Calculated properties

According to PBEsol, substitutional Bi on the S site (site 3 of 3) in HfS3 (P21/m, monoclinic) (1 in 24) (remark: doubtful: it includes the strain energy of another functional's geometry) has an energy of substitution of 4.3 eV.
At the HSE06 level, substitutional Se on the O site in double perovskite Sr2AlTaO6 (1 in 24) shows a calculated widest gap in the density of states around EF of 4.620 eV and a calculated energy of the lowest unoccupied state relative to the highest occupied state of 4.620 eV.